{"compound": "perovskite calcium manganite(120) surface", "space_group": "#62", "method": "r2SCAN", "surface energy [J/m2]": 1.52}
{"compound": "K3Se3Cl", "space_group": "#38", "method": "r²SCAN+rVV10", "energy of formation [eV/atom]": -1.30}
{"compound": "ordered Ga0.5Al0.5N", "space_group": "#26", "system": "temperature: 300, bands: hse06, carriers: holes, doping: 19", "method": "derived from HSE06 and from r²SCAN's bands fitted to HSE06's (with spin-orbit coupling)", "computed band gap with spin-orbit coupling [eV]": 4.37}
{"compound": "Pd5BH4", "space_group": "#166", "method": "r2SCAN", "density [g/cm³]": 9.26, "energy above competing phases [meV/atom]": 48, "cohesive energy [eV/atom]": 3.71, "states at Fermi level [per eV per atom]": 0.23}
{"compound": "Lu2CrTh3O12", "space_group": "#65", "method": "HSE06", "computed band gap [eV]": 3.46}
{"compound": "Bi2PTe3I3(10-10) surface", "space_group": "#157", "method": "r²SCAN+rVV10", "surface energy [J/m2]": 0.47}
{"compound": "Ti3GaC(310) surface", "space_group": "#221", "method": "r2SCAN", "surface energy [J/m2]": 2.36}
{"compound": "SrCaN", "space_group": "#160", "system": "spin-orbit: if heavy", "method": "phonons alone in r²SCAN, at 300 K", "phonon-limited resistivity at 300 K in r2SCAN, with any correction for spin-orbit coupling [μΩ cm]": 9.70, "mean free path of electrons at 300 K in r2SCAN, with any correction for spin-orbit coupling [nm]": 36.6}
{"compound": "Ru2Be3Ge(110) surface", "space_group": "#123", "method": "PBEsol", "work function [eV]": 4.82}
{"compound": "Mg2W3O8", "space_group": "#8", "method": "HSE06", "computed band gap [eV]": 2.15}
{"compound": "Cu5Si (pentacopper silicide)", "space_group": "#189", "method": "r2SCAN", "energy of formation [eV/atom]": -0.05}
{"compound": "CaSnN2", "space_group": "#166", "method": "r2SCAN", "volume [Å³/atom]": 13.1}
{"compound": "Fe3Cu2Au3", "space_group": "#123", "method": "r2SCAN", "shear modulus [GPa]": 32, "Young's modulus [GPa]": 91}
{"compound": "Y3TaO7", "space_group": "C2221", "method": "r2SCAN", "density [g/cm³]": 6.35, "energy above competing phases [meV/atom]": -13, "cohesive energy [eV/atom]": 7.35}
{"compound": "Mg2ZnS3", "space_group": "#44", "method": "HSE06", "computed band gap [eV]": 4.08}
{"compound": "Zr7NbW(22-43) surface", "space_group": "#146", "method": "r2SCAN", "surface energy [J/m2]": 1.81}